Calculated properties

initially bare monoclinic ZrO2(-111), after adsorbing 0.8 HF per nm², 1.33 nm² cell
functional: r2SCAN+rVV10
Q_Bader (mean) of added F bound to 1 Zr: -0.78 e
d_F-Zr (avg.), added F bound to 1 Zr: 2.060 Å